Formula & Method & Remark & Result \\
\hline
Ta$_2$O$_5$ in contact with Si$_3$Ge & r2SCAN & a learned potential made the glass; this method failed its lab check & density of the dielectric 6.855 g/cc; electronic contribution to the insulator's dielectric constant 3.909 \\
AuSn$_4$(010) (Ccce)/CdTe(100) (F$\bar{4}$3m) interface & r2SCAN+rVV10 with HSE06 band edges & this method failed a lab check: a barrier's change between two metals on one substrate & n-type Schottky barrier 0.49 eV; p-type Schottky barrier 0.81 eV \\
K$_3$As(10$\bar{1}$1) (P6$_3$/mmc) with a BaWO$_4$(001) (I4$_1$/a) overlayer & r2SCAN+rVV10 with HSE06 band edges & - & valence band lineup (BaWO$_4$ measured from K$_3$As) -4.87 eV; conduction band lineup (BaWO$_4$ measured from K$_3$As) 0.62 eV \\
Si0.78125Ge0.21875/Si on Si0.65625Ge0.34375(001) & HSE06+SOC & - & conduction band lineup (Si measured from Si$_{0.78125}$Ge$_{0.21875}$) -0.181 eV; valence band lineup (Si$_{0.78125}$Ge$_{0.21875}$ measured from Si) 0.109 eV; calculated bandgap of Si$_{0.78125}$Ge$_{0.21875}$ 0.968 eV; calculated bandgap of Si 0.896 eV \\